At the r2SCAN+rVV10 level, Mn$_{2}$Ga$_{2}$Se$_{5}$ (P$\bar{3}$m1) (remark: not the ground state) shows a magnetic moment of 1.11 μ_B/atom.

According to r2SCAN, a neutral F-site vacancy (site 4 of 4) in KSb$_{4}$F$_{13}$ (I$\bar{4}$) (36-site supercell) (remark: doubtful) has a calculated largest eigenvalue gap in the neighborhood of the Fermi level of 2.220 eV.

At the r2SCAN+D3(BJ) level, 2H-NbTe$_{2}$ shows an a-axis length of 3.692 angstrom and a cell parameter along the c axis of 13.49 angstrom.

According to r2SCAN, Cs$_{5}$AuO$_{2}$Te (P4/mmm) has an a-axis length of 6.001 angstrom, a cell parameter along the c axis of 9.820 angstrom, a density of 4.795 g/cm³, a ⟨d$_{NN}$⟩ of 2.775 angstrom and an average distance between Au and its 2 nearest neighbours of 2.010 angstrom.

According to r2SCAN+rVV10, the neutral Mo self-interstitial in W$_{2}$Mo$_{2}$STe$_{7}$ (P1) (24-site supercell) (remark: doubtful: the result may have an error that comes from the set-up or the analysis) has a largest atomic shift in the host crystal of 2.002 angstrom.

At the r2SCAN level, neutral antisite Sc on the Zn sublattice in ScZn$_{2}$Ga (P4/mmm) (32-site supercell) shows a mean outward relaxation of the nearest neighbours around the defect of 0.073 angstrom and a largest atomic shift in the host crystal of 0.110 angstrom.

At the LDA level, a nanosheet of InSb$_{5}$Te$_{9}$ (Cm) (2 layers thick) (remark: doubtful) shows an E$_{vac}$ − E$_{CBM}$ of 4.87 eV.

According to vdW-DF-cx, the (11-20) surface of IrCo2Ag (R-3m) (6.6 Å film) has an electronic DOS in a window of about ±0.2 eV centered on the Fermi energy of 1.079 states/eV per atom, a spin polarization around the Fermi energy of -33.61 % and a highest spin magnetic moment among all atomic sites of 1.809 Bohr magnetons.